Calculated properties

compound  space group  functional  volume [Å³ per atom]
CoV  Pm-3m  HSEsol  11.9
LiRhTe2  P-3m1  r2SCAN meta-GGA  21.9
ordered Hg0.75Zn0.25S0.75Te0.25  R3m  r2SCAN meta-GGA  26.4
InPS2Se2  C2  TM  25.5
LaS4Tl2Y  P2/m  r2SCAN meta-GGA  27.8
Ga5LaRu  P4/mmm  PET-OMAD-S (machine-learned potential)  18.8
Mo4Nb3  R3m  MS2  16.5
AlCu7  Fm-3m  rMS-RPBEl  11.9